## lutetium niobate (LuNbO4) [No. 115], under 12 GPa
PW91 results
remark: doubtful
electron effective mass: 0.57 electron masses

## Sr2HfTiO6 [Amm2], -1% biaxial strain in the (001) plane
LDA results
remark: doubtful
electron effective mass: 2.15 electron masses

## ordered Sn0.75Si0.25O2 [No. 47], under biaxial strain of -1% in the (010) plane
HSEsol results
calculated band gap: 2.69 eV

## Pb3ZrSn2O9 [No. 65]
SevenNet-0 (machine-learned potential) results
formation energy: -1.75 eV per atom